Relaxed structures from a DFT study of Ru(cyclo[CH2CHCHCHCHCH]) adsorbed on Ru(0001) precovered with 9.8 O per nm²

They can include metastable forms and reference structures, such as a clean host or a free molecule. Learned potentials proposed many of the starting structures, and made any amorphous part.

A slab (C6H7O10Ru65), relaxed in rev-vdW-DF2 with the first 32 atoms held:
88
Lattice="10.8425 0 0 -5.4212 9.3898 0 0 0 25" pbc="T T F"
Ru 0 1.565 6
Ru 2.711 1.565 6
Ru 5.421 1.565 6
Ru 8.132 1.565 6
Ru -1.355 3.912 6
Ru 1.355 3.912 6
Ru 4.066 3.912 6
Ru 6.777 3.912 6
Ru -2.711 6.26 6
Ru 0 6.26 6
Ru 2.711 6.26 6
Ru 5.421 6.26 6
Ru -4.066 8.607 6
Ru -1.355 8.607 6
Ru 1.355 8.607 6
Ru 4.066 8.607 6
Ru 1.355 0.783 8.138
Ru 4.066 0.783 8.138
Ru 6.777 0.783 8.138
Ru 9.487 0.783 8.138
Ru 0 3.13 8.138
Ru 2.711 3.13 8.138
Ru 5.421 3.13 8.138
Ru 8.132 3.13 8.138
Ru -1.355 5.477 8.138
Ru 1.355 5.477 8.138
Ru 4.066 5.477 8.138
Ru 6.777 5.477 8.138
Ru -2.711 7.825 8.138
Ru 0 7.825 8.138
Ru 2.711 7.825 8.138
Ru 5.421 7.825 8.138
Ru 5.413 1.541 10.249
Ru 8.126 1.565 10.237
Ru -1.354 3.917 10.236
Ru 0.021 1.565 10.253
Ru 2.699 1.556 10.272
Ru 1.343 3.94 10.271
Ru 4.079 3.926 10.259
Ru 6.783 3.932 10.319
Ru -2.727 6.267 10.274
Ru -0.001 6.258 10.274
Ru 2.705 6.262 10.259
Ru 5.427 6.26 10.251
Ru -4.05 8.629 10.268
Ru -1.375 8.615 10.276
Ru 1.362 8.608 10.259
Ru 4.043 8.609 10.297
Ru 2.703 3.23 12.336
Ru 0.009 7.83 12.342
Ru 6.848 0.755 12.377
Ru 9.468 0.752 12.418
Ru 5.469 3.128 12.438
Ru 8.154 3.121 12.419
Ru 0.02 3.164 12.411
Ru -1.348 5.454 12.392
Ru 1.343 5.493 12.42
Ru 4.002 5.484 12.385
Ru 2.697 7.793 12.405
Ru 5.408 7.926 12.371
Ru 1.369 0.819 12.483
Ru 4.065 0.791 12.465
Ru -2.707 7.8 12.496
Ru 6.724 5.402 12.558
O 5.485 1.507 13.614
O 5.29 6.406 13.559
O 8.139 1.505 13.681
O -0.012 1.591 13.654
O 2.787 1.828 13.715
O -1.311 3.938 13.667
O -2.66 6.212 13.686
O -4.108 8.631 13.699
O -1.269 8.569 13.671
O 5.933 4.079 14.114
Ru 3.969 3.962 14.408
C 1.361 6.909 14.469
H 0.414 7.465 14.523
C 2.577 7.66 14.638
C 1.266 5.498 14.71
H 2.414 8.727 14.837
H 0.26 5.096 14.864
H 4.635 7.378 15.344
C 2.326 4.839 15.486
C 3.612 7.053 15.572
C 3.528 5.559 15.772
H 1.994 4.013 16.128
H 4.141 5.201 16.615
H 3.396 7.492 16.571
